First-principles data

- the gas-phase dissociative electron attachment e⁻ + FeCp2 → FeCp + Cp⁻: r2SCAN-D4//ωB97X-D3(BJ) (remark: not checked against measurements; a ground state's spin is unsure) thermochemical threshold energy at 0 K 2.88 eV